bare monoclinic ZrO2(-111), surface Zr atom (bonded to H and 6 O; 1.3 Å below the adsorbate-free surface's top heavy atom) beside reacted SiHMe3 (split into C3H9Si (on O) and H (on Zr)), coverage 0.75 per nm²
functional: PBEsol ΔSCF on r2SCAN+rVV10 geometries
remark: its lab check passed, but had no case like this; its calibration, in a metal, may not carry over; other products may be lower; less sure for a transition metal in a compound
binding energy Eb of the zirconium 3d5/2 level with respect to the vacuum level of the surface without adsorbates (calibrated to one measured line): 186.13 eV

SiO2 (amorphous, Si-CH3 coverage 4.1 nm⁻²), Zr atom (in a molecule with no bond to the surface; bonded to 4 N) of intact adsorbed Zr(NMe2)4, 0.69 nm⁻² coverage
functional: r2SCAN ΔSCF on r2SCAN+rVV10 geometries
remark: its lab check passed, but had no case like this; one small patch, and a learned potential made the glass; its calibration, in a metal, may not carry over; less sure for a transition metal in a compound
binding energy Eb of the zirconium 3d5/2 level with respect to the vacuum level of the surface without adsorbates (calibrated to one measured line): 184.55 eV